{"formula": "monoclinic HfO₂(1̄11), bare", "case": "reaction TiCl4 → TiCl3* + Cl* (dissociative adsorption), simulation box cross-sectional area: 1.31 nm2", "xc": "r2SCAN+rVV10", "remark": "not checked against measurements", "binding energy of the reactant to the surface (negative if bound) [eV]": -3.14, "final-state energy referenced to the separated reactants [eV]": -3.05, "reaction energy referenced to the separated reactants, for the most favourable site found [eV]": -3.12}
{"formula": "Q³ α-cristobalite SiO₂(101) surface (4.9 SiOH nm⁻²)", "case": "band of the torsion of OH bonded to Si (mixed with the bend of OH bonded to Ta; the higher in wavenumber of 2 such; one mode per cell) at the reacting site before the step Ta-O-H* + HfCl4 → Ta-O-HfCl3* + HCl (earlier: TaCl5 binds at O-H and loses Cl as HCl, then H2O replaces the grafted group's Cl with OH, releasing HCl (four times)), computational cell 1.6 nm² in area", "xc": "r2SCAN+rVV10", "remark": "not checked against measurements", "IIR per cell (E ⊥ surface) [km/mol]": 18}